DFT results

* triclinic ZnCuMo2O8 (P-1): PBEsol+SOC magnetic moment per atom 0.08 μB per atom
* Ca4Sn2S3O5 (Pm), +0.5% biaxial strain in the (001) plane: DFT (PBEsol) mean atomic volume 17.3 Å³/atom
* ZrTa3 (Fm-3m), on the lattice of TiTa3: DFT (r2SCAN) mean density of states in a window of roughly ±0.2 eV centred on E_F 1.371 states/eV per atom, average Fermi velocity 5.161 10⁵ m/s, VRH shear modulus G 51.89 GPa, isotropic Young's modulus in the Voigt–Reuss–Hill (VRH) scheme 143.9 GPa, C11 266.2 GPa, C12 183.3 GPa
* tetragonal GdSH (P4/nmm): DFT (r2SCAN) magnetic moment per atom 2.33 μB per atom
* rhombohedral H2TaNbO6 (R3): hybrid DFT (HSE06) mean atomic volume 8.9 Å³/atom
* orthorhombic CdSnS2 (Amm2): MACE-MPA-0 (machine-learned potential) (remark: doubtful: it includes the strain energy of another functional's geometry) formation energy from the elements -0.37 eV/atom
* rhombohedral Y3TiCo8 (R3m), at p = 2.5 GPa: DFT (r2SCAN) (remark: doubtful) mean atomic volume 14.4 Å³/atom
* monoclinic Y2Co2CIn2 (C2/m), at p = 2.5 GPa: DFT (r2SCAN) longest center-to-vertex distance in the Co coordination polyhedron 1.753 Å, volume change -2.585 %
* rhombohedral Tl3WO3F3 (R3), at p = 4 GPa: hybrid DFT (HSE06) electron band mass 0.61 m_0
* triclinic C6H16O14 (P-1), at p = 2 GPa: r2SCAN+D3(BJ) m_h* (harmonic average over directions) 1.811 m_0
* orthorhombic titanium orthosilicate (Pmmm): DFT (PBEsol) ρ 4.220 g/cc, mean nearest-neighbour distance 1.836 Å, lattice parameter a 2.797 Å, b-axis lattice constant 6.261 Å, unit-cell parameter c 6.289 Å, mean Ti-site bond distance (CN = 6) 1.915 Å
* trigonal V2MoO6 (P-31m), (0001) biaxial strain, ε = +3.6%: hybrid DFT (HSE06) calculated E_gap 0.00 eV